Computed values

compound & symmetry & method & remark & result \\
\hline
orthorhombic InPd2Sr & Pmma & r2SCAN & - & Re(ε) at 633 nm -8.1; imaginary part of the relative permittivity at 633 nm 15 \\
orthorhombic ZnPt3Y4 & Pmm2 & r2SCAN & metallic, and in good metals electrons carry most of the heat & bulk-to-shear modulus ratio 3.11; longitudinal speed of sound 3.84 km/s; transverse wave speed c_T 1.82 km/s; Debye sound velocity v_D 2.05 km/s; Debye temperature 216 K; κ_L,min 0.52 W/(m·K) \\
hP12-WB2 & P63/mmc & r2SCAN & - & Re(ε) at 633 nm -5.4; imaginary part of the relative permittivity at 633 nm 14 \\
tetragonal Ga6RhSr & P4/mmm & r2SCAN & - & mean net atomic charge of Sr from Bader analysis 1.35 e; mean net atomic charge of Rh from Bader analysis -1.04 e; mean net atomic charge of Ga from Bader analysis -0.05 e \\
tetragonal Pt7V & I4/mmm & r2SCAN & - & N(E_F) 1.18 per eV per atom \\
LaPd2Al3 & P6/mmm & r2SCAN & - & mean net atomic charge of La from Bader analysis 1.49 e; mean net atomic charge of Pd from Bader analysis -1.98 e; mean net atomic charge of Al from Bader analysis 0.82 e \\
orthorhombic C4H6N8O4 & Fdd2 & r2SCAN+rVV10 & - & number of electrons in occupied 2p states per C atom 2.2; band center ε_2p − E_VBM of occupied C states -6.21 eV; number of electrons in occupied 1s states per H atom 0.6; band center ε_1s − E_VBM of occupied H states -7.28 eV; number of electrons in occupied 2p states per O atom 4.4; band center ε_2p − E_VBM of occupied O states -2.96 eV \\
ErAgP2Se6 & P-31c & r2SCAN+rVV10 & - & mean net atomic charge of Ag from Bader analysis 0.36 e; mean net atomic charge of Er from Bader analysis 1.88 e; mean net atomic charge of P from Bader analysis 0.43 e; mean net atomic charge of Se from Bader analysis -0.52 e \\